Calculated properties

With DFT-r2SCAN, we obtain for Pt₄PdMg₅ in P4/mmm an average net Bader charge per Mg atom of 1.62 e, an average net Bader charge per Pd atom of -1.46 e and an average net Bader charge per Pt atom of -1.66 e.
Calculations on Ge₂SiSe₆ in C2/c with r²SCAN+rVV10 yield an elastic stiffness constant C46 of 3.8 GPa.